crystal, space group, case, functional, remark, result
Cd5S3Se2, #44, "(010) slab, d_slab = 10.5 Å", PBEsol+D3(BJ), -, electron affinity χ 4.43 eV
lanthanum copper gallium germanide La2Cu3Ga4Ge, #115, "Ge_Cu^0 center (4-fold site), 40 atoms per supercell", r²SCAN+SOC, -, density of electronic states g(E) within roughly 0.4 eV on either side of the Fermi level 0.350 states/eV per atom
TaW intermetallic, #227, "(110) slab, d_slab = 9.1 Å", r²SCAN, -, surface energy 3.00 J m-2
VIn2Ga2 intermetallic, #69, -, BEEF-vdW, doubtful: it includes the strain energy of another functional's geometry, E_form 0.04 eV atom⁻¹